r²SCAN+D3(BJ)-ATM predicts that a (100)-oriented surface of Nb$_{4}$W$_{5}$ (I4/mmm, no. 139) (14.4 Å thick layer) has a work function Φ of 3.94 eV. DFT (LDA) predicts that a (100)-oriented surface of CaRh$_{2}$Ge$_{2}$ (P4/nmm, no. 129) (8.4 Å thick layer) has a work function Φ of 4.27 eV. DFT-HSE06 gives the (100) surface of LaVNiP2 (I-4m2) (5.7 Å film) a work function Φ of 3.87 eV. DFT-r2SCAN gives the (11-20) surface of CoCuSn2 (P-6m2) (4.0 Å film) a work function Φ of 4.32 eV. HSEsol gives a (11-20) film of SrCu (about 8 Å thick, with Au for the outermost Cu) (remark: doubtful: this k-mesh is coarse for a metal) a work function Φ of 2.92 eV. rMS-RPBEl gives a (100)-oriented surface of YAu$_{2}$Ga$_{2}$ (I4/mmm, no. 139) (7.9 Å thick layer) a work function Φ of 4.00 eV. HSE03 gives a (100)-oriented surface of BaMgPtGe$_{2}$ (I$\bar{4}$m2, no. 119) (4.4 Å thick layer) a work function Φ of 2.69 eV. DFT-HSE06 predicts that a (10$\bar{1}$0)-oriented surface of Mg$_{6}$La$_{2}$Ge$_{3}$ (P$\bar{6}$2m, no. 189) (14.2 Å thick layer) has a work function Φ of 3.70 eV. DFT-HSE06 predicts that a (11$\bar{2}$0)-oriented surface of Ba$_{2}$CuZn (R3m, no. 160) (4.5 Å thick layer) has a work function Φ of 2.45 eV. rVV10 predicts that a 2D form of Nb$_{3}$S$_{4}$ (P$\bar{3}$m1, no. 164) (2L) has a work function Φ of 5.79 eV. DFT-HSE06 gives a (101)-oriented surface of Ca$_{5}$Pd$_{4}$Ag (P4/mmm, no. 123) (13.7 Å thick layer) a work function Φ of 3.33 eV. DFT-PBEsol predicts that a (100)-oriented surface of Nb$_{2}$In$_{5}$ (P4/mbm, no. 127) (15.0 Å thick layer) has a work function Φ of 4.21 eV. DFT-PBEsol predicts that a (110) film of AuAg8 (about 12 Å thick ({100} on the underlying cubic axes), with Cd for the outermost Ag) has a work function Φ of 4.20 eV. r²SCAN+rVV10 gives a (100)-oriented surface of CaZn$_{3}$Ge$_{2}$ (C2/m, no. 12) (7.2 Å thick layer) a work function Φ of 3.84 eV. HSE03 gives the (001) surface of Nb2W (I4/mmm) (4.9 Å film) a work function Φ of 3.45 eV. DFT-HSE06 gives a (100) surface slab of Pd$_{4}$AgSn (roughly 8 angstroms thick, using the ordered phase's crystallographic axes, outermost palladium atoms replaced by copper) a work function Φ of 4.22 eV. DFT-HSE06 gives a (110)-oriented surface of Sc$_{4}$PdAg$_{3}$ (P4/mmm, no. 123) (9.4 Å thick layer) a work function Φ of 3.52 eV. vdW-DF3-opt2 predicts that the (10-10) surface of Ti2RuAl3 (P63/mmc) (4.4 Å film) has a work function Φ of 4.00 eV. DFT-PBEsol gives a (0001)-oriented surface of TiZn$_{6}$ (R$\bar{3}$m, no. 166) (13.8 Å thick layer) a work function Φ of 4.00 eV. rev-vdW-DF2 gives a (110)-oriented surface of Rh$_{2}$CuAl (Fm$\bar{3}$m, no. 225) (6.3 Å thick layer) a work function Φ of 5.17 eV. DFT (LDA) predicts that a (110)-oriented surface of Ti$_{2}$MoPd (Fm$\bar{3}$m, no. 225) (11.0 Å thick layer) has a work function Φ of 4.68 eV. r²SCAN+SOC gives a (010)-oriented surface of YSc$_{2}$PtGa$_{3}$Ge$_{2}$ (Amm2, no. 38) (17.8 Å thick layer) a work function Φ of 3.39 eV. DFT-r2SCAN gives a (110)-oriented surface of Sr$_{2}$CaAu (Pnma, no. 62) (9.4 Å thick layer) a work function Φ of 2.63 eV. HISS predicts that a (100)-oriented surface of Sc$_{4}$SbTe$_{3}$ (I4/mmm, no. 139) (8.7 Å thick layer) has a work function Φ of 3.09 eV. HSE12s predicts that a (100)-oriented surface of LaAuAl (Imm2, no. 44) (4.6 Å thick layer) has a work function Φ of 3.34 eV. DFT-PBEsol gives a (001)-oriented surface of GaO (gallium monoxide) (P4$_{1}$2$_{1}$2, no. 92) (9.0 Å thick layer) a work function Φ of 5.28 eV. DFT-HSE06 predicts that a (10$\bar{1}$0)-oriented surface of PdZn$_{5}$ (P$\bar{6}$2m, no. 189) (4.1 Å thick layer) (remark: doubtful) has a work function Φ of 3.64 eV. DFT-HSE06 predicts that a (10$\bar{1}$0)-oriented surface of La$_{3}$AuAl$_{3}$Si$_{2}$ (P$\bar{6}$2m, no. 189) (12.5 Å thick layer) has a work function Φ of 2.43 eV. DFT-r2SCAN predicts that a (010) surface slab of MoPt$_{2}$Si$_{2}$Ge (with a thickness of about 9 Å, orientation given in the ordered crystal's own axes) has a work function Φ of 4.18 eV. HISS gives a (110)-oriented surface of BaLa$_{3}$ (P4/mmm, no. 123) (5.2 Å thick layer) a work function Φ of 2.37 eV. TM predicts that the (110) surface of Mg4RhNi (P4/mmm) (11.0 Å film) has a work function Φ of 4.06 eV. HSE06+D3(BJ) predicts that a 2D form of HfSTe (P2/m, no. 10) (4L) (remark: doubtful) has a work function Φ of 4.97 eV.